Computed values

gaseous Me-amd, name: the neutral radical of the N,N'-dimethylacetamidinato ligand; G0W0@ωB97X-D3(BJ)//ωB97X-D3(BJ) (remark: not checked against measurements); ionization energy of occupied level 19, counted from the highest, degenerate levels grouped: 23.9 eV; ionization energy of occupied level 20, counted from the highest, degenerate levels grouped: 26.6 eV; ionization energy of occupied level 21, counted from the highest, degenerate levels grouped: 27.3 eV; ionization energy of occupied level 22, counted from the highest, degenerate levels grouped: 29.2 eV